Computed values

Crystal & Symmetry & System & Functional & Remark & Work function [eV] \\
\hline
NbVFe2 intermetallic & #123 & (110) slab, slab thickness = 5.9 Å & r2SCAN meta-GGA & doubtful & 4.36 \\